{"compound": "KTa2W2N5", "space_group": "P-6m2", "method": "DFT (r2SCAN)", "volume per atom [Å^3/atom]": 11.2}
{"compound": "NaNi2AlO6", "space_group": "Pmm2", "method": "r2SCAN+U+rVV10", "volume per atom [Å^3/atom]": 11.1}